## V₅Pd in Cmmm, at 3 GPa
DFT (r2SCAN) results
remark: without LO-TO splitting
highest optical phonon frequency at Γ: 298 1/cm

## YGa₄ScN₆ in P3m1
DFT (r2SCAN) results
lowest ω_opt(Γ) (< 0 if imaginary): 33.28 1/cm
direction-averaged optical dielectric constant: 5.976
long-wavelength refractive index n_∞ averaged over polarisation directions: 2.445
signed birefringence (n_ε − n_ω): -0.070

## HfTiNbC3 in I4mm
r2SCAN+D3(BJ)+SOC results
density of states within about 0.2 eV of the Fermi energy: 0.240 states/eV per atom

## Na₂AgAsSe₄ in I4̄
DFT (PBEsol) results
lowest ω_opt(Γ) (< 0 if imaginary): 14.91 1/cm

## Au2AgAl in P4/mmm
DFT (r2SCAN) results
cell length a: 3.100 angstrom
lattice parameter c: 6.942 angstrom
density: 13.16 g/cm³
mean nearest-neighbour (NN) spacing: 2.739 angstrom

## Sn₄PbGeS₂Te₄ in Cm
DFT (PBEsol) results
cell length a: 22.03 angstrom
b-axis length: 4.292 angstrom
lattice parameter c: 7.636 angstrom
density: 6.503 g/cm³
mean nearest-neighbour (NN) spacing: 2.855 angstrom
conventional-cell β: 109.9 degrees

## ordered Mg₀.₂₅Cd₀.₅Hg₀.₂₅Te in Pm, at 2 GPa
hybrid DFT (HSE06) results
lowest ω_opt(Γ) (< 0 if imaginary): 20.82 1/cm

## Rb4BeAs2 in R-3m
vdW-DF3-opt1 results
theoretical band-gap energy: 0.6 eV